DFT results

Compound; Symmetry; Method; Result
LiCdF₃; R3c, no. 161; r²SCAN+D4; atomic volume 11.3 A^3/atom
CaIF; P4/nmm, no. 129; HSE06; calculated band-gap energy 5.24 eV
Ni₆SnS₂; I4mm, no. 107; r²SCAN; atomic volume 13.1 A^3/atom
Pb₃Bi₂Te₆; R3̄m, no. 166; r²SCAN+rVV10; formation energy per atom -0.39 eV atom⁻¹